Ba$_{2}$SiSe$_{4}$ (space group No. 11), Ge$_{Si}$ center, on 1 of 4 sublattice sites by HSE06 → theoretical width of the largest electronic gap close to E$_{F}$ 2.913 eV, theoretical energy gap between occupied and unoccupied states 2.913 eV
ordered In$_{0.25}$Al$_{0.75}$As (space group No. 115), In$_{As}^{×}$ center (site 2 of 5), 32-atom host supercell by EV93 → theoretical width of the largest electronic gap close to E$_{F}$ 0.229 eV, theoretical energy gap between occupied and unoccupied states 0.000 eV
Mg$_{2}$CuGaS$_{4}$ (space group No. 121), Ag$_{Cu}$ center, on 1 of 5 sublattice sites by HISS → theoretical width of the largest electronic gap close to E$_{F}$ 3.680 eV, theoretical energy gap between occupied and unoccupied states 3.680 eV
Ge$_{2}$Si (space group No. 20), Al$_{Ge}$ center (site 2 of 3), on 1 of 32 sublattice sites by HSE06 → theoretical width of the largest electronic gap close to E$_{F}$ 1.130 eV, theoretical energy gap between occupied and unoccupied states 0.000 eV
Sr$_{2}$ZnAsBi (space group No. 2), Cs$_{Sr}$ center (3-fold site), on 1 of 12 sublattice sites by HLE16 → theoretical width of the largest electronic gap close to E$_{F}$ 0.730 eV, theoretical energy gap between occupied and unoccupied states 0.000 eV
MgCd$_{5}$S$_{2}$Te$_{4}$ (space group No. 156), P$_{Te}$ center (site 3 of 4), on 1 of 12 sublattice sites by DD-r²SCANH (remark: doubtful: the run may have ended in a false, metastable or unconverged electronic or spin state) → theoretical width of the largest electronic gap close to E$_{F}$ 1.165 eV, total spin moment per cell 0.000 μ_B, highest spin moment of any atom 0.022 μ_B
AgGaGeSe4 (space group I-4) by B3PW91 → theoretical width of the largest electronic gap close to E$_{F}$ 2.482 eV, theoretical energy gap between occupied and unoccupied states 2.482 eV [experiment: AgGaGeSe4 (tetragonal): band gap = 2.27 eV]
laurionite-type HPbOI, Sb$_{Pb}$ center, Sb doping level: 25% by HSE06 → theoretical width of the largest electronic gap close to E$_{F}$ 1.221 eV, theoretical energy gap between occupied and unoccupied states 1.221 eV, total spin moment per cell 1 μ_B